DFT results

At the r²SCAN level, CoPb (P4/nmm) (remark: the magnetic order is undecided) shows a net spin moment of 0.93 μ_B/atom.

According to r2SCAN+U, Zn2Ni2O5 (C2/m) (remark: the magnetic order is undecided) has a net spin moment of 0.22 μ_B/atom.

At the r2SCAN+U level, AgV$_2$O$_5$ (C2/m) (remark: the magnetic order is undecided) shows a net spin moment of 0.12 μ_B/atom.

According to r²SCAN, ScAlTiO$_5$ (P$\bar{1}$) has a net spin moment of 0.00 μ_B/atom.